ordered Mg0.6Zn0.4O (space group R-3m), +3% uniaxial strain along [0001]
functional: PBE
electron band mass: 0.29 m_e

cubic NbBaO3
functional: r2SCAN
ΔE_f: -3.1 eV atom⁻¹

GaAlAsSb (space group R3m)
functional: PW91
remark: doubtful: the gap is so narrow that the bands may be inverted
electron band mass: 0.05 m_e

Mo2W2TaC5 (space group P3m1), at 1.5 GPa
functional: PBE
N(E) within ~0.2 eV of E_F: 0.285 states/eV per atom

phenacite-type trigermanium tetranitride
functional: RPBE
computed minimum vertical band gap: 2.407 eV

Zn2CrTe3 (space group Imm2), at 1.5 GPa
functional: PBE
volume per atom: 29 Å³ per atom

Ni3Co3Fe2 (space group P4mm), -3% biaxial strain in the (001) plane
functional: PBEsol
strain component in the direction normal to (001): 3.683 %

MgLi6Cl8 (space group Fm-3m), -2.25% biaxial strain in the (110) plane
functional: LDA
calculated density: 2.402 g/cc
average nearest-neighbor distance: 2.438 Å
shortest Mg nearest-neighbour distance: 2.433 Å
largest Mg–ligand distance in the first coordination shell: 2.445 Å
strain component in the direction normal to (110): 1.507 %

lead monosulfide (space group P6_3mc)
functional: LDA
minimum optical phonon frequency ω_min at the Γ point (imaginary modes negative): 36.20 cm-1

chalcopyrite silver gallium ditelluride
functional: MACE-MPA-0 (machine-learned potential)
Hill shear modulus: 14.39 GPa
Young's modulus (Voigt–Reuss–Hill average): 38.22 GPa
C11: 48.81 GPa
C12: 30.89 GPa
C13: 31.65 GPa
C33: 47.09 GPa

ordered Sn0.25Si0.75 (space group P3m1), +0.8% biaxial strain in the (0001) plane
functional: r2SCAN
volume per atom: 24 Å³ per atom

GeSb2SeTe3, 2D form, +2% uniaxial strain along a shortest lattice vector, other dimensions held
functional: r2SCAN+rVV10
computed minimum vertical band gap: 0.801 eV

ordered PbGe0.5Si0.5 (space group C2/m)
functional: PET-OMat-S (machine-learned potential)
ΔE_f: 0.3 eV atom⁻¹

Pt2CoNiSi4 (space group Pm)
functional: MACE-MPA-0 (machine-learned potential)
minimum optical phonon frequency ω_min at the Γ point (imaginary modes negative): 87.74 cm-1

ZnPbS2 (space group P3m1)
functional: PBE
ΔE_f: -0.5 eV atom⁻¹

MgCdTe2 (space group P4/mmm), -1.5% uniaxial strain along [001]
functional: PBE
remark: without LO-TO splitting
highest-frequency Γ mode without LO–TO splitting: 157 cm-1

Be2LiGe2 (space group P4/nmm)
functional: PET-OMAD-S (machine-learned potential)
Hill shear modulus: 38.95 GPa
Young's modulus (Voigt–Reuss–Hill average): 98.79 GPa
C11: 115.1 GPa
C12: 57.29 GPa
C13: 27.84 GPa
C33: 187.1 GPa

NbLuSr2O6 (space group P4/mmm)
functional: SevenNet-l3i5 (machine-learned potential)
C44: 30.33 GPa

GaAlN2 (space group P3m1), -1.5% biaxial strain in the (11-20) plane
functional: PBE
direction-averaged hole mass m_h (harmonic mean): 0.705 m_e
strain energy E_s: 6.151 meV per atom
mean biaxial stress (tension positive): -5.803 GPa

HfSnGe2 (space group R3m)
functional: vdW-DF2
minimum optical phonon frequency ω_min at the Γ point (imaginary modes negative): 31.37 cm-1

ZrCo2Si2 (space group I4/mmm), +3% uniaxial strain along [001], other dimensions held
functional: PBE
N(E) within ~0.2 eV of E_F: 0.520 states/eV per atom
strain energy E_s: 11.49 meV per atom
axial stress under uniaxial loading (tensile positive): 8.961 GPa

AlSb (space group F-43m)
functional: PBEsol
a: 6.156 Å
calculated density: 4.236 g/cc
average nearest-neighbor distance: 2.665 Å
smallest separation between any aluminum atom and another atom: 2.665 Å
measured: a = 6.138 Å (zincblende, 300 K), density 4.28 g/cm³

VO4 (space group C2/c)
functional: r2SCAN
computed VBM–CBM gap: 1.5 eV

ordered BaZr0.5Ti0.5O3 (space group Fm-3m), +1.5% biaxial strain in the (001) plane, other dimensions held
functional: PBEsol
remark: doubtful
direction-averaged hole mass m_h (harmonic mean): 1.223 m_e